Within r2SCAN, Sr2AgGaF8 (space group C2/m, #12) is found to have an electron DOS effective mass of 0.67 m0, an effective density of states for electrons at T = 300 K of 1.4e+19 per cm³, an energy separation to the next conduction band of 2.66 eV, an effective mass of a hole (m*h) of 5.1 m0, a mdh* of 9.9 m0 and an effective valence band density of states (300 K) of 7.9e+20 per cm³.
Within r2SCAN+rVV10, KNaHgS2 (space group Cmme) is found to have an electron DOS effective mass of 0.45 m0, an effective density of states for electrons at T = 300 K of 7.7e+18 per cm³, an energy separation to the next conduction band of 0.46 eV, an effective mass of a hole (m*h) of 1.8 m0, a mdh* of 4.7 m0 and an effective valence band density of states (300 K) of 2.6e+20 per cm³.
Within r2SCAN, Rb2LiAg3F12 (space group R-3, #148) is found to have an electron DOS effective mass of 23 m0, an effective density of states for electrons at T = 300 K of 2.8e+21 per cm³, an energy separation to the next conduction band of 0.00 eV, an effective mass of a hole (m*h) of 5.2 m0, a mdh* of 6.5 m0 and an effective valence band density of states (300 K) of 4.1e+20 per cm³.
Within r2SCAN+rVV10, Mg7SBr12 (space group R-3, #148) is found to have an electron DOS effective mass of 0.31 m0, an effective density of states for electrons at T = 300 K of 4.3e+18 per cm³, an energy separation to the next conduction band of 0.83 eV, an effective mass of a hole (m*h) of 5.5 m0, a mdh* of 8.5 m0 and an effective valence band density of states (300 K) of 6.2e+20 per cm³.
Gd3NSe3 (space group Pnma, #62) was studied in r2SCAN, where its electron DOS effective mass equals 0.76 m0, its effective density of states for electrons at T = 300 K equals 1.7e+19 per cm³, its separation between the lowest conduction band and the next one of the same spin equals 0.09 eV, its exchange splitting between the conduction band minima of the two spin channels equals 0.01 eV, its effective mass of a hole (m*h) equals 1.2 m0 and its mdh* equals 0.96 m0.
Within r2SCAN+rVV10, Cs4HSeBr (space group I4mm, #107) is found to have an electron DOS effective mass of 0.43 m0, an effective density of states for electrons at T = 300 K of 7.2e+18 per cm³, an energy separation to the next conduction band of 0.52 eV, an effective mass of a hole (m*h) of 3.1 m0, a mdh* of 4.1 m0 and an effective valence band density of states (300 K) of 2.1e+20 per cm³.
Within r2SCAN, FrRhH4 (space group C2/c, #15) is found to have an electron DOS effective mass of 1.1 m0, an effective density of states for electrons at T = 300 K of 2.8e+19 per cm³, an energy separation to the next conduction band of 0.85 eV, an effective mass of a hole (m*h) of 1.7 m0, a mdh* of 12 m0 and an effective valence band density of states (300 K) of 1.1e+21 per cm³.
Tl4HgI6 (space group P4/mnc, #128) was studied in r2SCAN+rVV10, where its electron DOS effective mass equals 0.47 m0, its effective density of states for electrons at T = 300 K equals 8.1e+18 per cm³, its energy separation to the next conduction band equals 0.34 eV, its effective mass of a hole (m*h) equals 0.55 m0, its mdh* equals 0.52 m0 and its effective valence band density of states (300 K) equals 9.4e+18 per cm³.
Within r2SCAN+U+rVV10, K2PbMnI6 (space group R-3) is found to have an electron DOS effective mass of 1.2 m0, an effective density of states for electrons at T = 300 K of 3.2e+19 per cm³, a separation between the lowest conduction band and the next one of the same spin of 0.36 eV, an effective mass of a hole (m*h) of 3.3 m0, a mdh* of 4.1 m0 and an effective valence band density of states (300 K) of 2.1e+20 per cm³.
Within r2SCAN, AlZrSbO6 (space group P42nm) is found to have an electron DOS effective mass of 1.1 m0, an effective density of states for electrons at T = 300 K of 2.7e+19 per cm³, an energy separation to the next conduction band of 0.48 eV, an effective mass of a hole (m*h) of 1.8 m0, a mdh* of 1.8 m0 and an effective valence band density of states (300 K) of 5.9e+19 per cm³.
Within r2SCAN+U, LiMnGaF6 (space group P-31c, #163) is found to have an electron DOS effective mass of 0.57 m0, an effective density of states for electrons at T = 300 K of 1.1e+19 per cm³, a separation between the lowest conduction band and the next one of the same spin of 1.56 eV, a mdh* of 41 m0, an effective valence band density of states (300 K) of 6.6e+21 per cm³ and a valence-band separation Ev1 − Ev2 within the VBM spin channel of 0.00 eV.
ScSnNbO6 (space group P42nm, #102) was studied in r2SCAN, where its electron DOS effective mass equals 1.3 m0, its effective density of states for electrons at T = 300 K equals 3.8e+19 per cm³, its energy separation to the next conduction band equals 0.80 eV, its effective mass of a hole (m*h) equals 1.9 m0, its mdh* equals 1.9 m0 and its effective valence band density of states (300 K) equals 6.4e+19 per cm³.